Simulation summary

When ZnCo2Ti3 in P4/mmm is calculated with DFT-r2SCAN, the reflectance at 450 nm is 50 %, the reflectance at 550 nm is 46 %, the reflectance at 633 nm is 48 % and the reflectance at 650 nm is 49 %.
We ran DFT-r2SCAN on HfNi9Ge2 in P4/mmm and found that its reflectance at 450 nm is 53 %, its reflectance at 550 nm is 61 %, its reflectance at 633 nm is 67 % and its reflectance at 650 nm is 68 %.